Calculated properties

WC run on Hf3Mn2Fe (space group P4/mmm) finished: density of states N(E) averaged over approximately E_F ± 0.2 eV = 0.828 states/eV per atom, degree of spin polarisation around E_F = -58.73 %, highest spin magnetic moment among all atomic sites = 0.833 Bohr magnetons
r2SCAN meta-GGA run on MgZn3La4Sn4 (space group C2/m) finished: enthalpy of formation = -0.60 eV/atom
r2SCAN meta-GGA run on Sc3Ga (space group Pm-3m), Si substituting for Ga, 12.5% Si finished: a = 4.366 angstrom, doped-site bond distance d_avg, averaged over the 12 nearest neighbours = 3.038 angstrom, ΔV/V (per-atom volumes) = -0.659 %
DFT-LDA run on tetragonal ScNbCo2 (1 1 0) (space group P4/mmm), slab thickness = 6.4 Å (remark: doubtful: it includes the strain energy of another functional's geometry) finished: surface formation energy = 2.05 J/m2